First-principles data

We ran optPBE-vdW on the (100) face of Rh-Co compound RhCo2 (space group P4/nmm) (3.9 Å thick layer) and found that its calculated energy gap is 0.0 eV.

We ran r²SCAN-L on InAu2Sb (indium gold antimonide) (space group R-3m) and found that its calculated energy gap is 0.0 eV.

We ran PBEsol on the NaSO4(001) surface (space group P-1) (17.3 Å thick layer) and found that its calculated energy gap is 3.9 eV.

When the dicadmium stannate(110) surface (space group C2/m) (12.5 Å thick layer) is calculated with PBEsol, the calculated energy gap is 0.8 eV.

When Y3NiTe (yttrium nickel telluride) (space group P21/m) is calculated with BEEF-vdW, the calculated energy gap is 0.0 eV.

When indium orthoniobate (space group C2/m) is calculated with HSE06, the calculated energy gap is 5.1 eV.

When the (110) surface of YRhGe (space group Pnma) (9.1 Å film) is calculated with HISS, the calculated energy gap is 0.0 eV.

We ran HISS+SOC on Cd5S2SeTe2 (space group Cm) and found that its calculated energy gap is 1.5 eV.

When LaY5SbAs5 (space group P1) is calculated with WC, the calculated energy gap is 0.0 eV.

We ran optPBE-vdW on the Ni-Cu-Al compound Ni2CuAl (space group Pmmm) and found that its calculated energy gap is 0.0 eV.

We ran rVV10 on a sheet of PtSSe (space group R-3m) (2 layers) and found that its calculated energy gap is 1.0 eV.

We ran PBEsol on LaCoC2 (lanthanum cobalt carbide) (space group Amm2) and found that its calculated energy gap is 0.0 eV.

When the (11-20) surface of CaHgI2 (space group R-3m) (6.6 Å film) is calculated with HSE06, the calculated energy gap is 4.1 eV.

We ran LDA on MnNiCu2 (space group I4/mmm) and found that its calculated energy gap is 0.0 eV.

When Ag2Cu2Cd2SnGeSe8 (space group C2) is calculated with HSE06, the calculated energy gap is 0.7 eV.

When the (100) face of ZrCu2Si2 (zirconium copper silicide) (space group I4/mmm) (5.6 Å thick layer) is calculated with HSE06, the calculated energy gap is 0.0 eV.

When a (001) film of Ba3Au2Ge4 (about 9 Å thick (on the ordered crystal's own axes), with Sr for the outermost Ba) is calculated with HSE03, the calculated energy gap is 0.0 eV.

We ran HSE12s on the Fe-Rh-In compound FeRh2In (space group Fm-3m) and found that its calculated energy gap is 0.0 eV.

When Cd2HgSeTe2 (space group Cmc21) is calculated with HSE06, the calculated energy gap is 1.0 eV.

We ran HSE06+D3(BJ) on a two-dimensional structure of ZrTi2Se6 (zirconium titanium selenide) (space group C2/m) (2-layer slab) (remark: doubtful) and found that its calculated energy gap is 0.3 eV.

We ran evGW0@r²SCAN on a two-dimensional structure of PtSe2Br2 (space group C2/m) (thickness 1 layer) and found that its calculated energy gap is 2.1 eV.

We ran HSE06 on the (100) face of Ag2AlF5 (silver aluminum fluoride) (space group Immm) (9.2 Å thick layer) and found that its calculated energy gap is 3.6 eV.

We ran r2SCAN on the (10-10) surface of Pd7Cu4Ga (space group P-3m1) (7.3 Å film) and found that its calculated energy gap is 0.0 eV.

We ran HSE06 on the (001) face of Mg-Rh-Zn compound Mg3Rh2Zn4 (space group C2/m) (7.7 Å thick layer) and found that its calculated energy gap is 0.0 eV.

We ran WC on TiRu2Ge (titanium ruthenium germanide) (space group Fm-3m) and found that its calculated energy gap is 0.0 eV.

We ran HSE06 on the (010) face of Ru-Co-Ni-Al compound Ru2Co2NiAl5 (space group Amm2) (8.1 Å thick layer) and found that its calculated energy gap is 0.0 eV.

When SnHg3Se4 (tin mercury selenide) (space group I-42m) is calculated with CAM-B3LYP, the calculated energy gap is 3.1 eV.

When Ca8Rh (space group Fm-3m) is calculated with HSE06, the calculated energy gap is 0.0 eV.

We ran HSE06 on the SrHOCl(11-20) surface (space group P63mc) (6.2 Å thick layer) and found that its calculated energy gap is 5.5 eV.

When the (0001) surface of Au (space group R-3m) (7.1 Å film) is calculated with HSE06, the calculated energy gap is 0.0 eV. When bulk Au (phase not stated) is measured, the band gap is 0 eV (a metal, no gap).

We ran HSE06 on the (11-20) face of Y-Ag-In-Ga compound Y4Ag2InGa (space group R-3m) (10.2 Å thick layer) and found that its calculated energy gap is 0.0 eV.

When the Ta-V-Cr-Co compound Ta3VCr2Co2 (space group I4mm) is calculated with HSEsol, the calculated energy gap is 0.0 eV.